Calculated properties

Li⁺ + OH + 2e⁻ product channel in the electron ionization of gas-phase Li(OH) by PBE0-D3(BJ)//ωB97X-D3(BJ) (remark: not checked against measurements) => 0 K thermochemical threshold energy 9.67 eV
amorphous gallium zinc oxide with an atomic Ga:Zn ratio of 2:1, O atom (neighbours Ga at 1.86 Å (which has 3 O), Ga at 1.87 Å (4 O), Ga at 2.06 Å (5 O); 2.69 Å from the defect) at an O vacancy holding one H (charge 0; as H on metal; the missing O was bonded to 2 Ga and 1 Zn; nearest metals Ga at 1.6 Å, Ga at 1.8 Å, Zn at 2.1 Å, Ga at 3.2 Å and Ga at 3.3 Å) by r²SCAN (remark: a learned potential made the glass; this form is never the stable one in HSE06) => site-projected s spin magnetisation (PAW sphere) 0.006 electrons, p spin population ρ_p inside the atom's PAW sphere 0.068 electrons
all-amorphous HfO2-on-SiO2 stack, Hf atom (bonded to 5 O at 1.90 to 2.14 Å; 2.4 Å from the defect's centre; 0.6 Å into the amorphous HfO2 from the interface) at an O vacancy (charge +2; 2.7 Å into the amorphous HfO2 from the interface) in a stack by PBEsol ΔSCF on HSE06 geometries (remark: atoms' shifts narrowly missed their lab check; one small model of the interface; includes a wider rearrangement of the stack; the frozen core made Hf's shifts 21% too large in test molecules) => defect-induced shift in the Hf 4f binding energy of the same atom 0.65 eV, initial-state Hf 4f binding energy shift relative to the same atom in the defect-free structure 0.59 eV, ΔE_B^final(Hf 4f), screening term only, vs. the same atom without the defect 0.06 eV
COOH(ads) on TiSi2(021) (C49 structure, Si termination, a < c < b) by rev-vdW-DF2 => closest O(ads)–Ti(surf) contact 2.13 Å, closest C(ads)–Si(surf) contact 1.90 Å, largest O-C bond length inside the adsorbate 1.33 Å, length of the O–H bond in the adsorbed state 0.98 Å
β-Si3N4 (space group P63/m), Ag on Si's site, net spin 4 μB at charge +1 and 3 μB at charge 0 by DD-r2SCAN (remark: the spin is unsure) => transition level ε(1+/0) measured from the VBM 0.81 eV, transition level ε(1+/0) measured down from the CBM 6.14 eV
freestanding (010)-oriented monoclinic HfO2 (P21/c) thin film with a thickness of 6 cation layers, surface cell: 2 × 1, adsorbates: none by one-shot HSE06 on r2SCAN+rVV10 orbitals and geometries (remark: not checked against measurements; the k-mesh can miss a band edge) => electron affinity measured from the bulk E_C to the mean of the two surface vacuum levels 3.25 eV
substitutional La on the Ti site in the TiN(001)/m-ZrO2(010)/TiN(001) MIM stack, O-rich by 5.5 per nm², topmost electrode plane facing the oxide at interface 1, 5 N + 1 O ligands, N_s = 9.2×10¹³ cm⁻² by r²SCAN (remark: one site in one model; only its sign was checked against measurements) => electron barrier shift (positive for an increase in effective work function) 0.05 eV
hydrogen interstitial (H_i) in low-density amorphous InGaZnO4, density 4.75 g/cc, total charge -1, r(H–Zn) = 1.68 Å, r(H–In) = 1.90 Å, r(H···O) = 2.69 Å to the nearest O by r²SCAN (remark: a learned potential made the glass; this method's wavenumbers just missed their lab check) => maximum harmonic vibrational wavenumber of H 1501 cm-1, Bader net charge on hydrogen -0.44 e
wet-etch step in which HBr in water breaks the In-As bond of the InAs cluster model In(OH)2(H2O)-AsH2, 3 extra explicit H2O, [preassociated etchant] = 1 M, via initial coordination of the entering group to the metal by ωB97M-V/SMD//B3LYP-D4 (remark: this method missed its lab check; includes the metal's uptake of water; the metal may hold too few waters) => ΔG of the reactant complex vs. separated reactants (25 °C) -57.1 kJ/mol, Gibbs free energy of the first transition state (In-Br bond formation) relative to the separated reactants at 25 °C -37.8 kJ/mol, free-energy difference at 25 °C (first intermediate, with the bond intact and a non-water entering group attached to the metal, minus separated reactants) -74.5 kJ/mol, G(TS2, 3 H transfers) − G(separated reactants) at 25 °C 28.3 kJ/mol, ΔG of the second intermediate vs. separated reactants (bond intact, new ligand other than H2O on the metal, 25 °C) -20.1 kJ/mol, relative Gibbs energy of TS3 (In-As scission, 25 °C, separated reactants = 0) -8.8 kJ/mol
splitting of CH3N(C)CH2CNC* into co-products CH3N(C)CH2C* and CN* on the (111) face of nickel by harmonic transition-state theory on r2SCAN+rVV10//rev-vdW-DF2 (remark: the same calculation in rev-vdW-DF2 missed its lab check on barriers) => log10 k_fwd (s⁻¹) at 200 °C 8.8, log10 k_fwd (s⁻¹) at 300 °C 9.6, log10 k_fwd (s⁻¹) at 400 °C 10.2, log10(k_rev/s⁻¹) at 300 °C, per site at unit coverages 4.3
SiBr2I* → SiBr2* + I* on the Si-terminated Mo3Si(110) surface by harmonic transition-state theory on RPBE//rev-vdW-DF2 => log10 k_fwd (s⁻¹) at 200 °C 11.1, log10 k_fwd (s⁻¹) at 300 °C 11.3, log10 k_fwd (s⁻¹) at 400 °C 11.5, log10(k_rev/s⁻¹) at 300 °C, per site at unit coverages 10.9
N dopant at the O site of amorphous In-Ga-O with cation ratio In:Ga = 2:1, in place of an O atom that was bonded to four In atoms at 2.08, 2.14, 2.15 and 2.40 Å by HSE06 (relaxed in HSE06) (remark: a learned potential made the glass; not checked against measurements, and a related check on crystals missed; one site in one model) => ΔE for filling V_O with ½N2 (q = 0 → -1, E_F = E_CBM, negative if favorable) 0.83 eV, ΔE for filling V_O with ½N2 (q = +2 → -1, E_F = E_CBM, negative if favorable) 1.06 eV